Calculated properties

HSE12s predicts that the (110) Ga2Co3Fe surface (No. 123) (4.0 Å film) has a theoretical band gap of 0.00 eV.